DFT results

We ran DFT (r2SCAN) on Fe2CoSi (P4mm) and found that its G is 114 GPa, its elastic modulus is 290 GPa, its ν is 0.27, its crystallographic density D_x is 7.53 g/cm3, its bulk modulus is 213 GPa and its universal anisotropy index A^U is 0.33. We ran r²SCAN+U on SrCrO3 (P21/m) and found that its G is 50.6 GPa, its elastic modulus is 137 GPa, its ν is 0.36, its crystallographic density D_x is 5.41 g/cm3, its bulk modulus is 160 GPa and its universal anisotropy index A^U is 5.9. Measurements on SrCrO3 (perovskite, Pm-3m) find a bulk modulus of 178 GPa (298 K, high-pressure x-ray diffraction). We ran DFT (r2SCAN) on Ta4GaC2P (P-6m2) and found that its G is 133 GPa, its elastic modulus is 333 GPa, its ν is 0.25, its crystallographic density D_x is 12.7 g/cm3, its bulk modulus is 222 GPa and its universal anisotropy index A^U is 0.53. When Sc2CuSb4 (P-4m2) is calculated with DFT (r2SCAN), the G is 31.6 GPa, the elastic modulus is 83.1 GPa, the ν is 0.32, the crystallographic density D_x is 6.57 g/cm3, the bulk modulus is 74.7 GPa and the universal anisotropy index A^U is 0.40.